| Compound | Symmetry | System | Theory | Calculated energy band gap [eV] |
|---|---|---|---|---|
| Mg3ZnO4 | P3m1 | +1.5% biaxial strain in the (0001) plane, other dimensions held | PBE0 | 4.46 |